Calculated properties

CrSCl, sheet by rVV10 (remark: doubtful) => ionization energy 6.44 eV
Te2As2S, freestanding sheet, two layers, parallel, Te over As by sX-LDA => ionization energy 5.24 eV
Ga2TeSe, freestanding sheet, two layers, turned 180°, Se over Te by rev-vdW-DF2 (remark: doubtful) => ionization energy 4.93 eV
CaTlSCl, sheet by LAK (remark: doubtful) => ionization energy 7.37 eV
CaMgSbI, sheet, two layers, turned 180°, I over Ca by HSE06+D3 => ionization energy 5.57 eV
Sb2SSe2, sheet, two layers, turned 180°, Se over Se by HSE03 => ionization energy 5.51 eV
ZrSeHI, sheet by HLE17 (remark: doubtful) => ionization energy 6.05 eV
InGaSe2, freestanding sheet, two layers, parallel, Se over Ga by DFT-LDA (remark: doubtful) => ionization energy 5.53 eV
WSTe, freestanding sheet by DFT-LDA (remark: doubtful) => ionization energy 4.54 eV
SiP (silicon monophosphide), freestanding sheet, two layers, parallel, P over Si by HSE06+D3 => ionization energy 6.02 eV
Ge2SeTe, sheet by rev-vdW-DF2 (remark: doubtful) => ionization energy 4.25 eV
SiS2 (silicon(IV) sulfide), freestanding sheet, two layers, parallel, S over S by r²SCAN+D3(BJ) => ionization energy 6.73 eV
Po3Bi2, freestanding sheet by rev-vdW-DF2 => ionization energy 5.10 eV
Pb2Bi2S5, sheet, two layers, turned 180°, S over S by r²SCAN+rVV10 => ionization energy 6.32 eV
LaFI2, sheet, two layers, turned 180°, I over F by HSE06+D3 => ionization energy 7.16 eV
PbAt2, freestanding sheet, two layers, parallel, At over Pb by TPSS => ionization energy 5.78 eV
SrH2S2, freestanding sheet, two layers, parallel, H over S by r²SCAN+D3(BJ) => ionization energy 5.46 eV
Ca2In2S5, sheet, two layers, turned 180°, S over S by rVV10 => ionization energy 5.78 eV
InGaSSe2, freestanding sheet by sX-LDA (remark: doubtful) => ionization energy 5.29 eV
SnHgSe2, freestanding sheet by EV93 (remark: doubtful) => ionization energy 4.32 eV
VSe2H, freestanding sheet, two layers, turned 180°, Se over Se by rVV10 => ionization energy 5.74 eV
Sb2S2Te, freestanding sheet, two layers, parallel, S over Te by r²SCAN+D3(BJ) => ionization energy 5.95 eV
PbSnSe2, sheet by HISS (remark: doubtful) => ionization energy 6.40 eV
Ag2BrI, freestanding sheet by HSE06@PBE (remark: doubtful) => ionization energy 6.74 eV
GeP (germanium monophosphide), freestanding sheet, two layers, parallel, P over P by HLE17 => ionization energy 6.77 eV
GaTeSiAs, freestanding sheet, two layers, turned 180°, Te over Si by HSE12 (remark: doubtful) => ionization energy 5.98 eV
BSe (boron monoselenide), freestanding sheet, two layers, parallel, Se over B by r²SCAN+rVV10 => ionization energy 5.66 eV
SnAt2, freestanding sheet, two layers, parallel, At over At by LDA+SOC => ionization energy 5.05 eV
LuOBr (lutetium oxide bromide), freestanding sheet, two layers, turned 180°, Br over O by rVV10 => ionization energy 7.15 eV
Po2Bi2S, freestanding sheet by HSE06+D3 => ionization energy 5.24 eV
HfSSe, freestanding sheet, two layers, turned 180°, Se over Hf by PBE0@PBE => ionization energy 6.62 eV
GeSb2Se4, freestanding sheet by HSE (remark: doubtful) => ionization energy 5.84 eV